Computed values

Compound  Case  Method  Remark  Segregation energy at the most stable site, relative to a substitutional site in bulk Ir (negative = favorable segregation) [eV]
Ta at the Σ5 (310)[001] symmetric tilt grain boundary in fcc Ir  one solute atom per 0.94 nm²  RPBE  the same calculation in r2SCAN missed its lab check  -0.31